Simulation summary

(101)-oriented alpha-cristobalite SiO2 with 4.9 Q3 Si-OH surface sites per nm², band of the O-H stretch of weakly hydrogen-bonded OH bonded to Si (one mode per cell) at the reacting site before the step O-SiMe3* + GaMe3 → O-GaMe2* + SiMe4 (earlier: SiMe3(NMe2) binds at O-H and loses NMe2 as HNMe2), 1.6 nm² cell by r2SCAN+rVV10 (remark: such values missed their lab check in r2SCAN+rVV10; rough for a hydrogen-bonded group) → anharmonic wavenumber (Morse estimate) 3565 cm-1